Computed values

crystal & space group & case & theory & remark & result \\
\hline
TiCu₆Al₆ & #12 & neutral point defect Cu_Al (site 1 of 3), 26-site supercell & PBEsol & - & density of states within about 0.4 eV of the Fermi energy 0.363 states/eV per atom \\
TiWAl₆ & #12 & neutral point defect Ti_Al (next to 8 Al, 1 Ti and 3 W), 24-site supercell & rev-vdW-DF2 & - & density of states within about 0.4 eV of the Fermi energy 0.424 states/eV per atom \\
AlAgAu2Te4 & I-42m, #121 & neutral antisite Au on the Te sublattice, 32 atoms/cell & HSE06 & - & density of states within about 0.4 eV of the Fermi energy 0.463 states/eV per atom \\
Zr2TaSnSe8 & - & neutral Sn-on-Se antisite (site 7 of 8) in a sheet, 36-atom cell & HSE06 & - & density of states within about 0.4 eV of the Fermi energy 0.103 states/eV per atom \\
Mo₂V₂STe₇ & #156 & - & rVV10 & - & density of states within about 0.4 eV of the Fermi energy 0.452 states/eV per atom; spin polarisation near the Fermi level -0.11 %; largest single-site spin moment (m_max) 0.998 Bohr magnetons \\
HfTiN₂ & #160 & - & TASK & - & density of states within about 0.4 eV of the Fermi energy 0.330 states/eV per atom \\
Fe2TlSnO6 & R3 & - & r2SCAN & - & density of states within about 0.4 eV of the Fermi energy 0.361 states/eV per atom; spin polarisation near the Fermi level -25.23 %; largest single-site spin moment (m_max) 3.913 Bohr magnetons \\
AmO₂ & #225 & point defect N_O, 1-in-16 replacement & vdW-DF-cx+U & doubtful & density of states within about 0.4 eV of the Fermi energy 0.502 states/eV per atom; spin polarisation near the Fermi level 99.95 % \\
Ti3Sn & Pm-3m & Si substituting for Ti, 1 in 24 & HSE06 & - & density of states within about 0.4 eV of the Fermi energy 0.857 states/eV per atom \\
Ti₂Ni & #227 & point defect Sn_Ni, 1-in-8 replacement & LDA & - & density of states within about 0.4 eV of the Fermi energy 1.431 states/eV per atom \\
Pd₃AuBi₆Sb₂ & #148 & - & PBEsol & - & density of states within about 0.4 eV of the Fermi energy 0.430 states/eV per atom \\
NbRu₂Cu & #123 & - & r2SCAN+SOC & - & density of states within about 0.4 eV of the Fermi energy 0.862 states/eV per atom \\
LaFeCN & #129 & - & r2SCAN-L & - & density of states within about 0.4 eV of the Fermi energy 0.418 states/eV per atom \\
ZrVS4 & Pc & - & PBEsol & - & density of states within about 0.4 eV of the Fermi energy 0.314 states/eV per atom; spin polarisation near the Fermi level 79.01 %; Voigt–Reuss–Hill shear modulus 38.40 GPa; VRH-averaged elastic modulus E 100.3 GPa; largest single-site spin moment (m_max) 1.020 Bohr magnetons; Hill-averaged Poisson ratio 0.306 \\
MgLaY & #107 & point defect In_Mg, 1-in-9 replacement & HSE06 & - & density of states within about 0.4 eV of the Fermi energy 1.000 states/eV per atom \\
Rb₂LiCdF₆ & #225 & - & LDA & - & density of states within about 0.4 eV of the Fermi energy 0.601 states/eV per atom \\